First-principles data

Task: estimate the HSE06 on r2SCAN geometries result for a Zn atom (bonded to 4 O; 3.68 Å from the defect) at an O vacancy holding two H (charge 0; as two H on metals; the missing O was bonded to 2 Ga and 1 Zn; nearest metals Ga at 1.9 Å, Zn at 2.1 Å, Ga at 2.5 Å, Ga at 3.1 Å and Zn at 3.4 Å) in amorphous-phase InGaZnO<sub>4</sub> (remark: such values missed their lab check; a learned potential made the glass).
Answer: zinc-67 quadrupolar coupling C_Q -30.3 MHz